DFT results

We ran DFT-PBEsol on C1 Hf1 N1 Ti1 (space group R3m) (+3% strain along [0001], no Poisson relaxation) and found that its density of states within about 0.2 eV of the Fermi energy is 0.310 states/eV per atom, its mean Fermi speed is 6.540 10⁵ m/s, its strain energy per atom is 14.69 meV atom⁻¹ and its stress along the uniaxial loading direction (positive for tension) is 14.22 GPa. We ran SevenNet-l3i5 (machine-learned potential) on BiSbTe3 (space group Cc) and found that its formation energy is -0.09 eV atom⁻¹.